formula  space group  functional  result
Ca2Ni7P4  No. 31  DFT-r2SCAN  shear modulus G 72.1 GPa; E 185 GPa; Poisson ratio (ν) 0.28; mass density 5.93 g/cm³; hydrostatic bulk modulus 140 GPa; universal anisotropy 0.10
YAB (YAl3(BO3)4)  No. 155  DFT-r2SCAN  Bader volume averaged over Y sites 12.4 Å³; Bader volume averaged over Al sites 3.2 Å³; Bader volume averaged over B sites 1.4 Å³; Bader volume averaged over O sites 12.7 Å³
Ni5CuB2  No. 71  DFT-r2SCAN  ρλ figure of merit along the worst transport axis 14.6 ×10⁻¹⁶ Ω m²
Hf3N  R-3c  DFT-r2SCAN  ωp 2.98 eV; r.m.s. Fermi speed 3.00 ×10⁵ m/s; ρλ 17.6 ×10⁻¹⁶ Ω m²; lowest free-carrier plasma energy 2.57 eV; maximum plasma energy ħω_p 3.66 eV; ρ × λ (best axis) 12.5 ×10⁻¹⁶ Ω m²
Sn2GeS4  No. 11  r2SCAN+rVV10  atomic volume 24.6 Å^3/atom
Er3Ru4Si12  No. 64  DFT-r2SCAN  erbium 5d density of states at the Fermi energy per eV per erbium atom 0.28; ruthenium 4d density of states at the Fermi energy per eV per ruthenium atom 0.27; silicon 3p density of states at the Fermi energy per eV per silicon atom 0.10
Ca2Pd3GeSi4  No. 115  DFT-r2SCAN  unscreened intraband plasma energy 4.59 eV; minimum Drude plasma frequency over polarization directions 2.91 eV; lowest plasmon energy ħω_pl 15.64 eV; −Re(ε)/Im(ε) at a wavelength of 633 nm 0.25; solar-weighted absorptance of an optically thick sample 39 %; luminous transmittance T_lum for a 10 nm thin film 31 %
SrCaAu2Zn2  No. 164  DFT-r2SCAN  ρλ figure of merit along the worst transport axis 32.3 ×10⁻¹⁶ Ω m²